Crystal; Symmetry; Theory; Result; lab value
Mg2MnGa3; R-3m; DFT-r2SCAN; "crystallographic density Dx 5.12 g/cm3; ΔE vs. competing phases 10 meV atom⁻¹; E_coh 2.72 eV/atom; density of states at the Fermi level 0.28 per eV per atom"; -
Mg4TeSe3; R3m; r²SCAN+rVV10; "crystallographic density Dx 3.45 g/cm3; ΔE vs. competing phases 37 meV atom⁻¹; E_coh 3.56 eV/atom"; -
thorium nitride fluoride; #166; DFT-r2SCAN; "crystallographic density Dx 9.34 g/cm3; ΔE vs. competing phases -121 meV atom⁻¹; E_coh 7.00 eV/atom"; -
W5Si3N; P63/mcm; DFT-r2SCAN; "crystallographic density Dx 14.20 g/cm3; ΔE vs. competing phases 340 meV atom⁻¹; E_coh 6.54 eV/atom; density of states at the Fermi level 0.59 per eV per atom"; -
thallium iron chloride (TlFe2Cl6); #162; DFT-r2SCAN; "crystallographic density Dx 3.58 g/cm3; ΔE vs. competing phases 15 meV atom⁻¹; E_coh 3.28 eV/atom"; -
YInN2; Pmma; DFT-r2SCAN; "crystallographic density Dx 6.04 g/cm3; ΔE vs. competing phases 109 meV atom⁻¹; E_coh 4.94 eV/atom"; -
Ti8C3N4; #12; r²SCAN+rVV10; "crystallographic density Dx 5.10 g/cm3; ΔE vs. competing phases 25 meV atom⁻¹; E_coh 7.00 eV/atom; density of states at the Fermi level 0.26 per eV per atom"; -
magnesium cadmium zinc sulfide (MgCdZn2S4); #82; DFT-r2SCAN; "crystallographic density Dx 3.79 g/cm3; ΔE vs. competing phases 17 meV atom⁻¹; E_coh 3.29 eV/atom"; -
AuSe4S2Br2; #2; rev-vdW-DF2; "crystallographic density Dx 5.28 g/cm3; ΔE vs. competing phases 62 meV atom⁻¹; density of states at the Fermi level 0.54 per eV per atom"; -
zinc nickel oxide (ZnNi2O4); #88; r²SCAN+U; "crystallographic density Dx 5.95 g/cm3; ΔE vs. competing phases -20 meV atom⁻¹"; -
Ti6Ga2C; P4/mmm; DFT-r2SCAN; "crystallographic density Dx 5.34 g/cm3; ΔE vs. competing phases 36 meV atom⁻¹; E_coh 5.14 eV/atom; density of states at the Fermi level 0.70 per eV per atom"; -
NaMgBO3; #15; r²SCAN+rVV10; "crystallographic density Dx 3.02 g/cm3; ΔE vs. competing phases -5 meV atom⁻¹; E_coh 5.62 eV/atom"; -
Ge2Te3; #12; DFT-r2SCAN; "crystallographic density Dx 4.51 g/cm3; ΔE vs. competing phases 21 meV atom⁻¹; E_coh 2.95 eV/atom"; -
cesium zinc scandium sulfide (CsZnScS3); #63; r²SCAN+rVV10; "crystallographic density Dx 3.82 g/cm3; ΔE vs. competing phases -18 meV atom⁻¹; E_coh 4.35 eV/atom"; -
calcium ruthenium silicide (CaRuSi); #129; DFT-r2SCAN; "crystallographic density Dx 4.68 g/cm3; ΔE vs. competing phases -66 meV atom⁻¹; E_coh 5.07 eV/atom; density of states at the Fermi level 0.32 per eV per atom"; -
ZrTe; P-6m2; DFT-r2SCAN; "crystallographic density Dx 7.49 g/cm3; ΔE vs. competing phases -26 meV atom⁻¹; E_coh 5.02 eV/atom; density of states at the Fermi level 0.12 per eV per atom"; -
mercury indium telluride (HgIn4Te3); #13; DFT-r2SCAN; "crystallographic density Dx 7.20 g/cm3; ΔE vs. competing phases 67 meV atom⁻¹; E_coh 2.41 eV/atom; density of states at the Fermi level 0.31 per eV per atom"; -
Tb2TeS2; Pnma; DFT-HSE06; "crystallographic density Dx 6.96 g/cm3; ΔE vs. competing phases 57 meV atom⁻¹"; -
corundum-type indium oxide; -; r²SCAN+U; "crystallographic density Dx 7.23 g/cm3; ΔE vs. competing phases 21 meV atom⁻¹"; density 7.3115 g/cm³ (α, corundum)
magnesium gallium tin nitride (MgGa2SnN4); #31; DFT-r2SCAN; "crystallographic density Dx 5.59 g/cm3; ΔE vs. competing phases 21 meV atom⁻¹; E_coh 4.28 eV/atom"; -
CePd2Ga3; P6/mmm; DFT-r2SCAN; "crystallographic density Dx 8.67 g/cm3; ΔE vs. competing phases 13 meV atom⁻¹; density of states at the Fermi level 0.53 per eV per atom"; -
zinc beryllium oxide (ZnBeO2); #122; DFT-r2SCAN; "crystallographic density Dx 4.93 g/cm3; ΔE vs. competing phases 43 meV atom⁻¹; E_coh 5.00 eV/atom"; -
cubic perovskite BaMoO3; Pm-3m; DFT-r2SCAN; "crystallographic density Dx 7.01 g/cm3; ΔE vs. competing phases -24 meV atom⁻¹; E_coh 5.88 eV/atom; density of states at the Fermi level 0.31 per eV per atom"; density 7.08 g/cm³ (cubic perovskite, theoretical density)
scandium palladium germanide (Sc2PdGe); #11; DFT-r2SCAN; "crystallographic density Dx 5.83 g/cm3; ΔE vs. competing phases 14 meV atom⁻¹; E_coh 4.92 eV/atom; density of states at the Fermi level 0.17 per eV per atom"; -